Crystal & Functional & 200 °C forward rate constant, log10(k/s⁻¹) & 300 °C forward rate constant, log10(k/s⁻¹) & 400 °C forward rate constant, log10(k/s⁻¹) & Base-10 logarithm of the per-site reverse rate constant in s⁻¹ at 300 °C and unit coverages & log10 of the reactive sticking probability at 300 °C \\
\hline
elementary step *Al(N(CH$_{3}$)$_{2}$)2Cl → *Al(N(CH$_{3}$)$_{2}$)2 + *Cl over the Al-terminated NiAl (100) facet & harmonic transition-state theory on RPBE//rev-vdW-DF2 & 9.9 & 10.7 & 11.3 & 11.3 & 0.0 \\